First-principles data

formula; case; method; remark; result
interstitial O at the Σ11 (113)[1-10] symmetric tilt grain boundary in L12 Al3Sc; most stable interstitial site, one solute atom per 1.11 nm²; r²SCAN; not checked against measurements; segregation energy from the Al3Sc lattice interior, interstitial reference site (negative = stable segregation) -1.13 eV
interstitial O at the coincidence interface of Al3Sc(111) with Ru(0001); one solute atom per 0.87 nm², matched at 3:13 surface cells, rotated by 16.1°, Ru strained by 2.7% and 2.7%; r²SCAN; "not checked against measurements; an idealized interface, with no sites tried inside the Ru"; energy of the solute at its most stable segregation site minus that at an interstitial site in bulk Al3Sc -0.55 eV
interstitial O at the coincidence interface of Al3Sc(111) with N-terminated WC-type TaN(0001); one impurity atom per 0.87 nm², near-coincidence match of 1:4 surface cells, in-plane rotation 0°, misfit accommodated by straining TaN -1.6% and -1.6%; PBEsol; "not checked against measurements; an idealized interface, with no sites tried inside the TaN"; energy of the solute at its most stable segregation site minus that at an interstitial site in bulk Al3Sc -1.03 eV
interstitial O at the coincidence interface of Al3Sc(111) with O-terminated α-quartz SiO2(0001); one impurity atom per 0.87 nm², near-coincidence match of 3:4 surface cells, in-plane rotation 30°, misfit accommodated by straining SiO2 1.7% and 1.7%; r²SCAN; "not checked against measurements; an idealized interface, with no sites tried inside the SiO2; the partner has distorted; a lower structure may exist"; energy of the solute at its most stable segregation site minus that at an interstitial site in bulk Al3Sc -2.17 eV